- [AgI3]2− in water, trigonal planar, singlet: B3LYP-D4/C-PCM with no outer waters bond distance R(Ag–I) 2.843 Å